Task: estimate the GW (G₀W₀@PBE) result for C₂SiTi (space group R3m, #160) ((0001)-plane biaxial strain: +1.5%).
Answer: calculated band gap 1.84 eV

Task: estimate the HSE06@PBE result for MgS (space group F4̄3m, #216).
Answer: calculated band gap 4.50 eV

Task: estimate the PBE result for AlN₂Sc (space group P4̄m2, #115).
Answer: calculated band gap 2.16 eV

Task: estimate the PBE result for MgSe₄Zn₃ (space group Cm, #8).
Answer: calculated band gap 1.41 eV

As measured, unstrained TeZn (cubic, F-43m) has a band gap of 2.2 eV (298 K).
Task: estimate the PBE result for TeZn (space group F4̄3m, #216) ((001)-plane biaxial strain: +1.6%).
Answer: calculated band gap 1.19 eV

Task: estimate the HSE06@PBE result for cubic perovskite CdCsF₃ (space group Pm3̄m, #221) (under biaxial strain of +2% in the (001) plane, other dimensions fixed).
Answer: calculated band gap 5.13 eV

Q: What does r2SCAN give for Mo₂NbTa (space group Fm3̄m, #225)?
A: The calculated band gap is 0.00 eV.

Q: What does HSE06@PBE give for RbO3Br (space group R3m)?
A: The calculated band gap is 5.24 eV.

Measurements on BP (F-43m) find a band gap of 2.1 eV (indirect).
Q: What does PW91 give for zinc-blende BP (space group F4̄3m, #216)?
A: The calculated band gap is 1.26 eV.

Q: What does GW (G₀W₀@LDA) give for T2-Al₂C₂Mg (space group P3̄m1, #164) (external pressure of 8 GPa)?
A: The calculated band gap is 2.47 eV.

As measured, unstrained OZn (adamantine, P63mc) has a band gap of 3.3 eV (300 K).
Task: estimate the HSE06@PBE result for wurtzite OZn (space group P6₃mc, #186) ((0001)-plane biaxial strain: -0.8%).
Answer: calculated band gap 2.58 eV

Q: What does GW (G₀W₀@PBE) give for 2H-LiNbS₂ (external pressure of 3 GPa)?
A: The calculated band gap is 1.06 eV.